When InGa6P4Sb3 (Cm) is calculated with LDA (remark: doubtful: it includes the strain energy of another functional's geometry), the formation energy per atom is -0.20 eV per atom. When HfPb2GeO8 (Imm2) is calculated with LAK (remark: doubtful: it includes the strain energy of another functional's geometry), the formation energy per atom is -1.92 eV per atom. We ran r²SCAN+rVV10 on Cd3 Se2 Te2 Zn1 (Amm2) and found that its formation energy per atom is -0.60 eV per atom. When Ag2 Cl6 Sn1 Sr1 (R3) is calculated with PET-MAD-S 1.6 (machine-learned potential), the formation energy per atom is -1.43 eV per atom. We ran GGA-PBEsol on Au1 Si1 Ti1 Zn1 (Pmmm) and found that its formation energy per atom is -0.41 eV per atom. When O2 Sc2 Te1 (P-3m1) is calculated with MACE-MPA-0 (machine-learned potential), the formation energy per atom is -2.79 eV per atom. We ran r²SCAN+D4 on Bi1 Br6 Na2 Tl1 (R3) (remark: doubtful: it includes the strain energy of another functional's geometry) and found that its formation energy per atom is -1.40 eV per atom. We ran r²SCAN on Mg2Zn4S5Te (P3) and found that its formation energy per atom is -1.12 eV per atom. We ran rVV10 on Nb1 O4 W1 (P2/m) and found that its formation energy per atom is -2.02 eV per atom. We ran LAK on Sc1 Ti5 (P-62m) and found that its formation energy per atom is 0.03 eV per atom. We ran LDA on As1 Cu1 La1 (P6_3/mmc) and found that its formation energy per atom is -0.96 eV per atom. We ran revTPSS on Cu4 In1 Mg1 (F-43m) (remark: doubtful: it includes the strain energy of another functional's geometry) and found that its formation energy per atom is -0.11 eV per atom. We ran PET-MAD-S 1.6 (machine-learned potential) on Mg5 S2 Se2 Te1 (R3m) and found that its formation energy per atom is -1.44 eV per atom. When La1 Si3 Zn4 (P4/mmm) is calculated with PET-OMat-S (machine-learned potential), the formation energy per atom is -0.24 eV per atom. We ran MS1 on aluminum vanadate (C2/m) and found that its formation energy per atom is -2.73 eV per atom. When Ga1 Mo1 (Cmcm) is calculated with HSE06, the formation energy per atom is 0.08 eV per atom. We ran BEEF-vdW on Co3 Mn2 Tl1 (Cmmm) and found that its formation energy per atom is 0.26 eV per atom. When L12 trinickel silicide is calculated with r²SCAN+rVV10, the formation energy per atom is -0.45 eV per atom. In experiments on Ni3Si (Pm-3m), the formation enthalpy is -149 kJ/mol, or -0.386 eV/atom (298 K). When Rb2TaNbS6 (Imm2) is calculated with SCAN+rVV10, the formation energy per atom is -1.25 eV per atom. We ran r²SCAN on Cd5 Mg1 Se3 Te3 (P3m1) and found that its formation energy per atom is -0.74 eV per atom. We ran MACE-MPA-0 (machine-learned potential) on Ca1 In2 O6 Sn1 (R3) and found that its formation energy per atom is -2.05 eV per atom. When BaYZn4 (Immm) is calculated with r²SCAN+SOC, the formation energy per atom is -0.26 eV per atom. We ran PET-OMat-S (machine-learned potential) on manganese diphosphide (P6/mmm) (remark: not the ground state; doubtful: it relaxed to a cell whose proportions differ from the given one's by over 8%) and found that its formation energy per atom is 0.32 eV per atom. When Se1 Te2 Zn3 (Immm) is calculated with r²SCAN, the formation energy per atom is -0.31 eV per atom.